Computed values

With r²SCAN, we obtain for the Ge_Ti defect in titanium disilicide (#153) (1/9 substitution) an a-axis length of 4.716 Å, a unit-cell edge length c of 6.604 Å, an average distance from the dopant site to its 10 nearest neighbors of 2.790 Å and a relative variation of the volume per atom of 1.298 %.

Calculations on NbVMo3 (C2/c) with r²SCAN yield an a-axis length of 4.446 Å, a b-axis lattice constant of 15.70 Å and a unit-cell edge length c of 4.448 Å.

Calculations on the O_C defect (site 1 of 4) in Ta5Nb3C8 (#166) (O doping level: 12.5%) with r²SCAN yield an a-axis length of 3.152 Å, a unit-cell edge length c of 62.69 Å, an average distance from the dopant site to its 6 nearest neighbors of 2.390 Å and a relative variation of the volume per atom of 0.677 %.

With r²SCAN, we obtain for the Fe_Pt defect in V7Pt (#229) (1/4 substitution) an a-axis length of 5.952 Å, an average distance from the dopant site to its 8 nearest neighbors of 2.490 Å and a relative variation of the volume per atom of -1.214 %.